crystal  space group  case  theory  remark  result  measured
face-centered cubic elemental lead  -  -  PBEsol  -  lattice constant a 4.933 angstrom; calculated density 11.46 g/cm³; ⟨dNN⟩ 3.488 angstrom  a = 4.95 Å (polycrystal, 298 K, X-ray powder diffraction), density = 11.4 g/cm³ (fcc, 298 K)
Pd3Co3GeSi2  P-6  -  RPBE  -  average DOS within approximately ±0.2 eV of the Fermi level 0.879 states/eV per atom; electron spin polarization in an energy window around EF -52.40 %; largest local magnetic moment (spin contribution) 0.671 μ_B  -
CdZn2S2Te  P3m1  +1% biaxial strain in the (11-20) plane  PBEsol  -  calculated bandgap energy 0.00 eV  -
ordered Ga0.6Al0.4Sb0.8As0.2  R3m  -  r2SCAN+SOC  doubtful  average DOS within approximately ±0.2 eV of the Fermi level 0.018 states/eV per atom  -
Ru2CoNiSi8  C2/m  -1% biaxial strain in the (001) plane  PBE  -  maximum first-shell Si–neighbour separation r_max 2.983 angstrom; (001) out-of-plane strain 1.288 %  -
SrHfZn6Ge3  P-6  -0.8% biaxial strain in the (0001) plane  PBE  -  average DOS within approximately ±0.4 eV of the Fermi level 0.244 states/eV per atom  -
Zr3Si5C8  P3m1  +1% uniaxial strain along [0001]  PBE  -  average transverse strain -0.208 %  -
FeCu3Cd10  P63/mmc  -  PBE  -  lattice constant a 8.331 angstrom; c-axis lattice parameter 8.973 angstrom  -